DFT-PBEsol gives SrSnI₂ (P-3m1) a density of 5.080 g/cm³, a mean distance to the nearest neighbour of 3.356 Å, a lattice constant a of 4.133 Å, a lattice constant c of 10.17 Å and a mean distance from the Sn site to its 6 nearest neighbours of 3.778 Å.
DFT-PBE predicts that K2ZnSiSe4 (I-4) has a density of 3.470 g/cm³, a mean distance to the nearest neighbour of 2.588 Å, a lattice constant a of 7.318 Å, a lattice constant c of 8.712 Å and a mean distance from the Zn site to its 4 nearest neighbours of 2.491 Å.
DFT-PBE predicts that In₄AsSb₃ (P-4m2) has a density of 5.376 g/cm³, a mean distance to the nearest neighbour of 2.811 Å, a lattice constant a of 4.620 Å, a lattice constant c of 13.02 Å and a mean distance from the In site to its 4 nearest neighbours of 2.827 Å.
DFT-r2SCAN predicts that In₂PSb (P3m1) has a density of 5.238 g/cm³, a mean distance to the nearest neighbour of 2.635 Å, a lattice constant a of 4.391 Å, a lattice constant c of 7.259 Å and a mean distance from the In site to its 4 nearest neighbours of 2.704 Å.